r2SCAN gives mode I cleavage on (100) in CaO in #225 (cut between atomic planes 2.40 Å apart, with Ca and O outermost on both sides) (remark: not checked against measurements) a relaxed W_sep (1×1 cell, total for the two surfaces) of 1.578 J m-2, a rigid W_sep (both faces together, unrelaxed) of 1.60 J m-2, a σ_max of the rigid traction–separation curve of 12.5 GPa, an opening displacement at peak traction of 0.45 Å and an ideal work of separation per severed bond (no relaxation) of 0.57 eV.
r2SCAN+rVV10 on r2SCAN geometries predicts that mode I cleavage on (110) in NiGa in #221 (cut between atomic planes 2.03 Å apart, with Ni and Ga outermost on both sides) (remark: not checked against measurements) has a relaxed W_sep (1×1 cell, total for the two surfaces) of 3.01 J m-2, a rigid W_sep (both faces together, unrelaxed) of 3.28 J m-2 and a critical stress σc for rigid cleavage, estimated at the r²SCAN peak-stress opening of 22.2 GPa.
r2SCAN predicts that mode I cleavage on (0001) in SiC in #186 (6H polytype, cut between atomic planes 1.89 Å apart, with Si outermost on one side and C on the other) (remark: not checked against measurements; may depend on the slab's thickness) has a relaxed W_sep (1×1 cell, total for the two surfaces) of 6.97 J m-2, a rigid W_sep (both faces together, unrelaxed) of 7.48 J m-2 and an ideal work of separation per severed bond (no relaxation) of 3.83 eV.
PBEsol on rescaled r2SCAN geometries predicts that (100) cleavage with Pd replacing Mo atoms at the fracture plane in Mo in #229 (2.52 Pd per nm² or 1 per 4 primitive cells of the plane, neutral cell, cut between atomic planes 1.58 Å apart) (remark: not checked against measurements; may be of another magnetic state) has a Griffith work of fracture after relaxation (both fracture surfaces together) of 6.12 J m-2.